| Crystal | Case | Method | Remark | Bond dissociation energy (BDE) at 0 K [eV] |
|---|---|---|---|---|
| AsBr + O channel of gas-phase AsOBr dissociation | - | ωB97M-V//ωB97X-D3(BJ) | not checked against measurements | 5.05 |
| the gas-phase dissociation WF5(OtBu) → WF5 + OtBu | - | ωB97M-V//ωB97X-D3(BJ) | not checked against measurements | 3.95 |
| gas-phase dissociation AlMe2Cl → AlMeCl + CH3 | - | CCSD(T)//ωB97X-D3(BJ) | not checked against measurements | 3.54 |
| SiH2I + I channel of gas-phase SiH2I2 dissociation | - | PBE0-D3(BJ)//ωB97X-D3(BJ) | not checked against measurements | 3.04 |
| CFClCF + F channel of gas-phase C2F3Cl dissociation | parent molecule: chlorotrifluoroethylene | B2GP-PLYP-D3(BJ)//ωB97X-D3(BJ) | not checked against measurements | 5.37 |
| the gas-phase dissociation AlMeEt → AlMe + C2H5 | - | PBE0-D3(BJ)//ωB97X-D3(BJ) | not checked against measurements | 1.71 |
| InO + Cl channel of gas-phase InOCl dissociation | - | ωB97M-V//ωB97X-D3(BJ) | not checked against measurements | 3.10 |
| the gas-phase dissociation ClO → O + Cl | - | ωB97M-V//ωB97X-D3(BJ) | not checked against measurements | 2.78 |